Calculated properties

Formula & Space group & Theory & Result \\
\hline
SrSnO3 & C2/m & r²SCAN & lowest zone-center optical phonon frequency (negative if imaginary) 59.79 cm⁻¹; one-third of the trace of the high-frequency dielectric tensor 3.576; isotropically averaged refractive index n(λ → ∞) 1.891 \\
1T-manganese diselenide & - & r2SCAN+rVV10 & lowest zone-center optical phonon frequency (negative if imaginary) 139.5 cm⁻¹ \\
AlGaCu2Ca & I-4m2 & GGA-PBEsol & lowest zone-center optical phonon frequency (negative if imaginary) 118.7 cm⁻¹; e-ph resistivity at room temperature (I ∥ ab) 8.395 μΩ-cm; ρc (phonon-limited, 300 K) 13.17 μΩ-cm; λe-ph 0.373; electron mean free path λ (300 K) 10.13 nm \\
IrRbS2 & R3m & PET-OMat-S (machine-learned potential) & lowest zone-center optical phonon frequency (negative if imaginary) 72.91 cm⁻¹ \\